First-principles data

Calculations on Si substituting for P in a sheet of Zn2PI (1 in 9) with DFT (PBE) (remark: doubtful) yield a work function Φ of 4.40 eV.
Calculations on a film with its surfaces parallel to the (001) planes of BaSi (barium monosilicide) (approximately 10 Å thick, with Ca on the outermost Ba sites) with DFT (PBEsol) yield a work function Φ of 3.48 eV.